First-principles data

Task: estimate the HSE06 on r2SCAN geometries result for an O atom (bonded to 2 In and 1 Ga; 3.34 Å from the defect) at interstitial H (charge +1; as a hydroxyl; nearest metals In at 2.5 Å, In at 2.5 Å, In at 2.7 Å, Ga at 2.7 Å and Ga at 2.7 Å) in In-Ga-O in the amorphous phase (In:Ga at. ratio 1:2) (remark: such values missed their lab check; a learned potential made the glass).
Answer: quadrupole coupling C_Q of ¹⁷O 5.72 MHz